Calculations on the aqueous reaction H2O2 + SiCl(OH)2(NHSiH3) → SiH3(NH2) + SiCl(OH)2(OOH) (undissociated molecules at 1 mol/L in pure water, no explicit solvent) with ωB97M-V/C-PCM//B3LYP-D4 (remark: checked against only a few measurements) yield a reaction free energy at 25 °C of -9.9 kJ/mol.